Within r2SCAN+rVV10, the etch step (*N)3Si(NH2) + HF(g) → (*N)2SiF(NH2) + *NH (HF breaking the Si-N back bond, with a neighbouring group of the surface as the proton's relay) on a-Si$_{3}$N$_{4}$ with 4.3 NH$_{2}$/nm² and 4.3 NH/nm² (at the Si that starts bonded to N at 1.73, N at 1.73, N at 1.79 and N at 1.79 Å, whose 1.79 Å bond breaks, 1.16 nm² cell) (remark: its edge-sharing tetrahedra may be unusually reactive; one patch of a glass that a learned potential made; one site of one small amorphous model; the surface is metastable, as it has a lower form) is found to have a change in the slab's outward dipole per simulation cell from the unreacted surface to the products before desorption of 0.00 e Å.
Within r2SCAN+rVV10, the reaction Si-H* + AlMe3 → Si-AlMe2* + CH4 (ligand exchange on a hydrogen-ended surface) on Si(111) with each surface Si atom capped by one hydrogen atom (1.15 nm² cell) is found to have a surface-normal dipole of the simulation cell at the TS minus that of the surface before reaction (positive outwards) of 0.16 e Å, a TS partial charge on the reacting Si atom (Hirshfeld partitioning) of 0.01 e, a TS partial charge on the reacting H atom (Hirshfeld partitioning) of -0.01 e, a TS partial charge on the reacting Al atom (Hirshfeld partitioning) of 0.41 e, a TS partial charge on the reacting C atom (Hirshfeld partitioning) of -0.19 e and a change in slab dipole per cell along the outward normal from before to after the step, once any volatile product has left of 0.17 e Å.
Within r2SCAN+rVV10, the etch step (*O)2Si(CH3)2 + H2O(g) → (*O)Si(CH3)2(OH) + *OH (H2O breaking the Si-O back bond) on amorphous SiO$_{2}$ functionalized with Si-CH$_{3}$ at 4.1 groups per nm² (at the Si that starts bonded to O at 1.64, O at 1.65, C at 1.84 and C at 1.85 Å, whose 1.64 Å bond breaks, 1.45 nm² cell) (remark: may include the release of crowding strain; one patch of a glass that a learned potential made; one site of one small amorphous model) is found to have a change in the slab's outward dipole per simulation cell from the unreacted surface to the products before desorption of -0.03 e Å.
Within r2SCAN+rVV10, the reaction H(g) + SiH3* → SiH2* + H2(g) (abstraction by a radical) at a surface C atom on otherwise H-covered 4H-SiC(000-1) (a neighbouring C bears H, 0.98 nm² cell) is found to have a change in slab dipole per cell along the outward normal from before to after the step, once any volatile product has left of -0.02 e Å.
Within r2SCAN+rVV10, the etch step (*Ge)3GeF + F2(g) → (*Ge)2GeF2 + *GeF (F2 breaking the Ge-Ge back bond) on Ge(111):H (1 H per top Ge) (1.25 nm² cell) is found to have a dipole moment change Δμ$_{z}$ per cell (z pointing out of the surface, after minus before the step, any volatile product removed) of -0.11 e Å.